First-principles data

- monoclinic At1 H4 Rb5 in C2/m, No. 12: r2SCAN+rVV10 formation energy -0.48 eV/atom